First-principles data

cubic Al (aluminium) (Fm-3m, No. 225), P substitutional (P_Al), 108-site supercell; r²SCAN (remark: not checked against measurements); site preference energy (by which it's more stable than interstitial P, with any replaced atom going to the bulk) 1.89 eV
AlH3(N(CH3)3) adsorbed on Rh(111) precovered with 6.0 Cl per nm², 1.01 nm² cell; optB88-vdW//rev-vdW-DF2 (remark: the same calculation in rev-vdW-DF2 missed its lab check on clean surfaces; an adsorbed state may be short-lived; it may split as it lands); adsorption energy (negative if bound) -3.50 eV; change in adsorption energy from the clean surface (positive if weaker) 0.33 eV
gaseous Si(NH2)(OMe)3, name: aminotrimethoxysilane; binary-encounter-Bethe (BEB) theory on Hartree-Fock orbitals with an ωB97M-V threshold (remark: not checked against measurements); total electron-impact ionization cross section at 70 eV 17.1 Å²; total electron-impact ionization cross section at 100 eV 17.2 Å²; total electron-impact ionization cross section at 200 eV 14.3 Å²; total electron-impact ionization cross section at 500 eV 8.66 Å²; total electron-impact ionization cross section at 1000 eV 5.32 Å²
CH3CH* dissociation into CH3* + CH* on the silicon-terminated (210) surface of TiSi (b < c < a setting); r²SCAN+rVV10//rev-vdW-DF2 (remark: not checked against measurements); reaction energy (each species adsorbed separately) 0.52 eV
Cl substituting for Al at the coincidence interface of RuAl(110) with Si-terminated 3C-SiC(111), one solute atom per 1.64 nm², with SiC strained 0.8% and -1.3% to fit a 13:20 surface-cell match at 16.1° rotation; r²SCAN (remark: not checked against measurements; an idealized interface, with no sites tried inside the SiC; the host has moments that may be an artifact; includes a transfer of charge that parted faces wouldn't have); free-surface segregation energy from a substitutional site in bulk RuAl (negative if bound) (solute on the SiC fracture surface) -4.58 eV
non-crystalline SiOCN with 11 atom % H (represented by Si40O40N18C10H14), one CO2 molecule, at one cell's lowest site, centred 3.1 Å from the nearest atom of the undisturbed glass, closest contact O to H 2.70 Å; rev-vdW-DF2 on r²SCAN+rVV10 geometries (remark: not checked against measurements; the glass is a bond-switching model; for the intact gas, which may also react with the glass); solution energy (from the free gas, negative if bound) -0.57 eV
CuAl2 (I4/mcm), Mo on Cu's site; r²SCAN (remark: not checked against measurements); solution energy (against bulk Mo and bulk Cu) 1.36 eV
Ru(0001)-(2×2) with 0.25 ML of O in hcp sites, surface Ru atom (bonded to 9 Ru, and to N of the adsorbate; 1.2 Å below the adsorbate-free surface's top heavy atom) beside reacted NF3 (split into FN (on Ru) and 2 × F (on Ru)), coverage 0.99 per nm²; r²SCAN on r²SCAN+rVV10 geometries (remark: other products may be lower); Bader charge of Ru (ground state) 0.22 e; Bader charge of Ru (with the core hole, counting its charge) -0.10 e
InP (indium(III) phosphide), Re substituting for In (Re_In); HSE06; emission width at 300 K (electron capture at charge +1) 0.20 eV
F on O's site in amorphous In-Zn oxide (In:Zn = 1:1), at an O site originally bonded to In at 2.08 Å, In at 2.09 Å, In at 2.26 Å, In at 2.33 Å, Fermi level at the conduction band minimum, against ½F2 and ½O2; HSE06 (remark: a learned potential made the glass; not checked against measurements; one site in one model); formation energy (charge +1) -1.63 eV
adsorbed Al(CH3)Cl2 on Al/Ni-terminated NiAl(110); r²SCAN+rVV10//rev-vdW-DF2 (remark: the same calculation in rev-vdW-DF2 missed its lab check); adsorption energy (negative if bound) -1.68 eV; formation energy (against Al(s), CH4(g), HCl(g) and H2(g)) -3.23 eV
aqueous [WOF(OH)2(H2O)2], distorted octahedral, doublet; ωB97M-V/SMD//B3LYP-D4 with no outer waters; spin population on W 0.95